{"compound": "sinoite (Si2N2O)", "system": "Cu on the Si site (Cu_Si), charge -2, spin 1/2, about C1 symmetry, nucleus: N with 2 Si at 1.64 Å and 1 Cu at 2.02 Å, 2.02 Å from the atom with the most spin", "method": "hybrid DFT (HSE06)", "smallest-magnitude principal value of the ¹⁴N hyperfine tensor [MHz]": 4.22, "¹⁴N principal hyperfine coupling constant (middle by magnitude) [MHz]": 4.42, "largest-magnitude principal value of the ¹⁴N hyperfine tensor [MHz]": 8.95, "core-polarization contribution to the ¹⁴N isotropic hyperfine coupling constant [MHz]": -1.04}
{"compound": "β-Si3N4", "system": "vacancy–Ti complex (V_N–Ti_Si), charge 0, spin 1/2, on the N site with 3 Si at a mean 1.73 Å, about Cs symmetry, nucleus: N with 3 Si at 1.73 to 1.75 Å, 3.51 Å from the atom with the most spin, mean of 2 alike", "method": "hybrid DFT (HSE06)", "smallest-magnitude principal value of the ¹⁴N hyperfine tensor [MHz]": 3.70, "¹⁴N principal hyperfine coupling constant (middle by magnitude) [MHz]": 3.75, "largest-magnitude principal value of the ¹⁴N hyperfine tensor [MHz]": 6.92, "core-polarization contribution to the ¹⁴N isotropic hyperfine coupling constant [MHz]": -0.84}
{"compound": "w-AlN", "system": "vacancy–C complex (V_N–C_N), charge -1, spin 1/2, about Cs symmetry, nucleus: N with 4 Al at 1.86 to 1.91 Å, 1.9 Å from the atom with the most spin, mean of 2 alike", "method": "hybrid DFT (HSE06)", "smallest-magnitude principal value of the ¹⁴N hyperfine tensor [MHz]": 12.9, "¹⁴N principal hyperfine coupling constant (middle by magnitude) [MHz]": 13.0, "largest-magnitude principal value of the ¹⁴N hyperfine tensor [MHz]": 17.3, "core-polarization contribution to the ¹⁴N isotropic hyperfine coupling constant [MHz]": -1.10}
{"compound": "wurtzite GaN", "space_group": "P63mc, hexagonal", "system": "Li on the Ga site (Li_Ga), charge -1, spin 1/2, about C3v symmetry, nucleus: N with 4 Ga at 1.95 to 1.96 Å, 2.98 Å from the atom with the most spin, mean of 3 alike", "method": "hybrid DFT (HSE06)", "smallest-magnitude principal value of the ¹⁴N hyperfine tensor [MHz]": 1.63, "¹⁴N principal hyperfine coupling constant (middle by magnitude) [MHz]": 1.67, "largest-magnitude principal value of the ¹⁴N hyperfine tensor [MHz]": 9.02, "core-polarization contribution to the ¹⁴N isotropic hyperfine coupling constant [MHz]": -2.34}
{"compound": "bixbyite In2O3", "system": "N on the O site (N_O), charge +3, spin 1, about C1 symmetry, nucleus: N with 1 O at 1.26 Å and 1 In at 2.32 Å, part of the defect and with the most spin", "method": "hybrid DFT (HSE06)", "smallest-magnitude principal value of the ¹⁴N hyperfine tensor [MHz]": -15.3, "¹⁴N principal hyperfine coupling constant (middle by magnitude) [MHz]": 35.9, "largest-magnitude principal value of the ¹⁴N hyperfine tensor [MHz]": 37.8, "core-polarization contribution to the ¹⁴N isotropic hyperfine coupling constant [MHz]": -33.3}
{"compound": "4H-SiC", "system": "N–B complex (N_C–B_C), 4H polytype, charge +1, spin 1/2, on the hexagonal site of C and the quasi-cubic site of C, about C1 symmetry, nucleus: N with 4 Si at 1.89 to 1.91 Å, part of the defect, 3.09 Å from the atom with the most spin", "method": "hybrid DFT (HSE06)", "smallest-magnitude principal value of the ¹⁴N hyperfine tensor [MHz]": -0.45, "¹⁴N principal hyperfine coupling constant (middle by magnitude) [MHz]": 0.46, "largest-magnitude principal value of the ¹⁴N hyperfine tensor [MHz]": -0.60, "core-polarization contribution to the ¹⁴N isotropic hyperfine coupling constant [MHz]": -0.29}